| Crystal | Space group | System | Theory | Remark | Surface formation energy [J m-2] | experimental value |
|---|---|---|---|---|---|---|
| CoPtNi | P3m1 | (11-20) surface, 3.9 Å film | GGA-PBEsol | - | 2.42 | - |
| (110) rock-salt ScN surface | - | 6.3 Å thin film | AM05 | doubtful: it includes the strain energy of another functional's geometry | 2.77 | - |
| (111) CaF2-type NiSi2 surface | - | 9.3 Å thin film | GGA-PBE | doubtful: it includes the strain energy of another functional's geometry | 1.03 | - |
| (001) AgTaS3 surface | Pnma | 18.4 Å thin film | GGA-PBEsol | - | 0.17 | - |
| (11-20) Pb4SnSeTe4 surface | R3m | 4.5 Å thin film | GGA-PBEsol | - | 0.26 | - |
| RuSbS | P21/c | (001) surface, 11.5 Å film | RPBE | doubtful: it includes the strain energy of another functional's geometry | 0.98 | - |
| (10-10) MnNiTe2 surface | P-3m1 | 10.5 Å thin film | GGA-PBE | - | 0.38 | - |
| (101) Ni2B surface | I4/mcm | 6.4 Å thin film | vdW-DF-cx | doubtful: it includes the strain energy of another functional's geometry | 2.80 | - |
| (11-20) Hg2STe surface | R3m | 8.7 Å thin film | DFT-LDA | - | 0.21 | - |
| Heusler VMn2Al | Fm-3m | (110) surface, 8.1 Å film | r²SCAN | doubtful: it includes the strain energy of another functional's geometry | 2.07 | - |
| (0001) rhombohedral In2O3 surface | - | 7.3 Å thin film | TPSS | doubtful: it includes the strain energy of another functional's geometry | 1.15 | - |
| (10-10) MgZnO2 surface | R-3m | 5.2 Å thin film | GGA-PBE | doubtful: it includes the strain energy of another functional's geometry | 1.56 | - |
| CdZnSe2 | R3m | (11-20) surface, 10.3 Å film | PET-OMAD-S (machine-learned potential) | - | 0.32 | - |
| (10-10) wurtzite MgTe surface | - | 11.9 Å thin film | PBE+D3(BJ) | - | 0.47 | - |
| (110) CsCl-type NiAl surface | - | 14.2 Å thin film | PET-OMat-S (machine-learned potential) | - | 1.57 | - |
| MgCd2Zn2Te5 | Imm2 | (010) surface, 6.7 Å film | r²SCAN | doubtful: it includes the strain energy of another functional's geometry | 0.33 | - |
| B20 PtAl | P213 | (001) surface, 9.8 Å film | MEAM (force field) | - | 1.40 | - |
| rock-salt LaP | Fm-3m | (001) surface, 18.1 Å film | PET-OMat-S (machine-learned potential) | - | 0.59 | - |
| (100) Ga3As2Sb surface | I-4m2 | 8.4 Å thin film | PET-OMat-S+D3(BJ) (machine-learned potential) | - | 0.72 | - |
| CdZrCSe | P3m1 | (11-20) surface, 8.0 Å film | GGA-PBE | - | -0.17 | - |
| (100) SnGe surface | Fmmm | 8.2 Å thin film | MS2 | doubtful: it includes the strain energy of another functional's geometry | 0.64 | - |
| (10-10) hcp Ru surface | P63/mmc | 9.4 Å thin film | RPBE | doubtful: it includes the strain energy of another functional's geometry | 2.92 | - |
| (110) MoFeCuMg surface | P4mm | 7.5 Å thin film | GGA-PBE | doubtful: it includes the strain energy of another functional's geometry | 1.43 | - |
| AlBAs2 | R3m | (11-20) surface, 9.1 Å film | LAK | doubtful: it includes the strain energy of another functional's geometry | 0.64 | - |
| (0001) Mg3Sn surface | P63/mmc | 10.3 Å thin film | DFT-LDA | doubtful: it includes the strain energy of another functional's geometry | 0.63 | - |
| (11-20) ZnGeN2 surface | P3m1 | 6.4 Å thin film | GGA-PBEsol | doubtful: it includes the strain energy of another functional's geometry | 1.22 | - |
| (110) ScGaAl2P4 surface | P4/mmm | 5.2 Å thin film | DFT-LDA | doubtful: it includes the strain energy of another functional's geometry | 0.72 | - |
| (11-20) VGe2Sb surface | R3m | 3.6 Å thin film | GGA-PBEsol | - | 0.84 | - |
| Cu2O | Pn-3m | (111) surface, 9.8 Å film | GGA-PBEsol | - | 0.90 | - |
| (100) IrNiGe2 surface | Pmn21 | 3.6 Å thin film | GGA-PBEsol | - | 1.42 | - |
| (010) Nb2Se3 surface | P21/m | 3.4 Å thin film | GGA-PBE | - | 0.60 | - |
| hcp Pd | P63/mmc | (0001) surface, 11.4 Å film | r²SCAN | doubtful: it includes the strain energy of another functional's geometry | 1.38 | Pd (fcc, Fm-3m): mean surface energy 2.1 J/m² |